## gas-phase reaction Ti(MeCp)(OH)3 → Ti(MeCp)(OH)2 + OH
PBE0-D3(BJ) results
reactant Ti-O distance to the leaving group: 1.843 Å
Wiberg-Mayer bond order to the leaving group (total): 0.91
relaxed force constant of the dissociating bond: 315 N/m
q_Bader(leaving ligand) in the reactant: -0.61 e
electronic bond dissociation energy without fragment relaxation: 444 kJ mol⁻¹

## gas-phase reaction Ti(NMe2)3(OMe) → Ti(NMe2)3 + OMe
PBE0-D3(BJ) results
reactant Ti-O distance to the leaving group: 1.806 Å
Wiberg-Mayer bond order to the leaving group (total): 0.90
relaxed force constant of the dissociating bond: 313 N/m
q_Bader(leaving ligand) in the reactant: -0.63 e
electronic bond dissociation energy without fragment relaxation: 468 kJ mol⁻¹

## gas-phase reaction Ti(NMe2)3(OEt) → Ti(NMe2)3 + OEt
PBE0-D3(BJ) results
reactant Ti-O distance to the leaving group: 1.810 Å
Wiberg-Mayer bond order to the leaving group (total): 0.90
relaxed force constant of the dissociating bond: 307 N/m
q_Bader(leaving ligand) in the reactant: -0.63 e
electronic bond dissociation energy without fragment relaxation: 471 kJ mol⁻¹